r2SCAN ΔSCF on r2SCAN+rVV10 geometries gives a surface Al atom (bonded to 3 N, and to C of the adsorbate; 1.8 Å below the adsorbate-free surface's top heavy atom) beside reacted GaMe3 (split into C2H6Ga (on Al and F) and CH3 (on Al)) on AlN(0001) with 0.75 F per top-layer Al atom (at a coverage of 1.00/nm²) (remark: its lab check passed, but had no case like this; the slab has an unscreened polarization field; the slab's own field lowers the top's lines by roughly 0.55 eV against the substrate's; other products may be lower) an Al 2p3/2 relative binding energy (substrate line set to zero) of 0.47 eV and an initial-state contribution to the Al 2p3/2 core-level shift relative to the substrate peak of 0.38 eV.
HSE06 ΔSCF on r2SCAN+rVV10 geometries gives a surface Al atom (bonded to 4 O, and to Br of the adsorbate; 1.6 Å below the adsorbate-free surface's top heavy atom) beside reacted HBr (split into Br (on Al) and H (on O)) on hydroxyl-covered α-Al2O3(0001) bearing 5.1 bridging and 5.1 terminal OH per nm² (at a coverage of 0.73/nm²) (remark: its lab check passed, but had no case like this; other products may be lower) an Al 2p3/2 relative binding energy (substrate line set to zero) of 0.56 eV.